First-principles data

WC run on RhCuTi2 (P4/mmm, no. 123) finished: calculated bandgap = 0.00 eV
HSE06 run on GeSSe (P3m1, no. 156) finished: calculated bandgap = 0.67 eV